First-principles data

crystal, symmetry, system, method, remark, "initial-state Ge 2p core-level shift (CLS) in binding energy vs. pristine bulk, mean over 3 atoms 3.0 Å from the defect centre [eV]", "initial-state Ge 2p core-level shift (CLS) in binding energy vs. pristine bulk, mean over 3 atoms 3.4 Å from the defect centre [eV]", "initial-state Ge 2p core-level shift (CLS) in binding energy vs. pristine bulk, mean over 5 atoms 4.2 Å from the defect centre [eV]", "initial-state Ge 2p core-level shift (CLS) in binding energy vs. pristine bulk, mean over 3 atoms 4.9 Å from the defect centre [eV]"
diamond-cubic Ge, Fd-3m, "Al on Ge's site next to Bi on Ge's site, at the measured lattice, charge 0", r2SCAN, such values missed their lab check; one k-point can split like atoms by about 0.3 eV, -0.47, 0.14, -0.02, -0.08